{"compound": "amorphous SiO₂ with 4.1 OH/nm²", "system": "reaction O-H* + Ru(EtCp)2 → O-Ru(EtCp)* + EtCpH (Ru(EtCp)2 = bis(ethylcyclopentadienyl)ruthenium) at a full inhibitor layer of benzotriazole (bound by benzotriazole + OH* → C6H4N3* + H2O; 2.1 per nm²), less one molecule per cell,, 1.45 nm² periodic slab, gas held at 10 Pa", "method": "transition-state theory on r²SCAN+rVV10", "remark": "not checked against measurements; one patch of a glass that a learned potential made; the reference layer relaxed to a lower form; the slab has a lower form; with estimated vibrations", "log10 of the rate constant of desorption of the gaseous product in s⁻¹ (250 °C)": 4.9, "log10 of the reaction probability per collision (250 °C)": -14.6}
{"compound": "amorphous HfO₂ (6.7 OH/nm²) after the reaction Ru(dmbd)(CO)₃ → Ru(dmbd)(CO)₂* + CO", "system": "reaction Ru(dmbd)(CO)2* + H2 → Ru(dmbd)(CO)2(H2) (which leaves the surface), 1.19 nm² periodic slab, gas held at 10 Pa", "method": "transition-state theory on r²SCAN+rVV10", "remark": "not checked against measurements; one patch of a glass that a learned potential made; the precursor's own reaction is doubtful", "log10 of the rate constant of desorption of the gaseous product in s⁻¹ (250 °C)": 10.7, "log10 of the reaction probability per collision (250 °C)": -7.8}